Computed values

hexagonal LiSrP [P6$_3$/mmc], (11$\bar{2}$0) surface plane, t$_{film}$ = 4.3 Å / DFT (PBEsol) / calculated energy gap: 0.5 eV
MnIr7 [I4/mmm], Mo substituting for Mn, 1 in 4 / SevenNet-l3i5 (machine-learned potential) / substitutional energy: -0.4 eV
Cs2RbGaF6 [Fm-3m], Se substituting for F, 1 in 18 / DFT (PBEsol) / substitutional energy: 5.5 eV
tetragonal ZrTiSn [I4/mmm] / DFT (PBEsol) / E$_{form}$: -0.5 eV atom⁻¹
tetragonal Zn$_2$In$_3$ [P4/mbm], (100) surface plane, t$_{film}$ = 3.6 Å / DFT-LDA / surface energy γ: 0.9 J m⁻²
trigonal Zr$_4$SnSe$_5$Te$_5$ [P3m1], neutral vacant selenium site (Va$_\text{Se}$) (site 2 of 5), 45 atoms per supercell, pure elements as reference / r²SCAN+D3(BJ)-ATM / E$_f$: 3.4 eV
Pd6Ag5Bi [Cmmm], (010) surface, 12.5 Å film / r²SCAN+rVV10 / density of states within about 0.2 eV of the Fermi energy: 0.258 states/eV per atom
SrB2MnO6 [R-3] / r2SCAN meta-GGA / lattice parameter along the a axis: 4.791 Å / unit-cell parameter c: 16.35 Å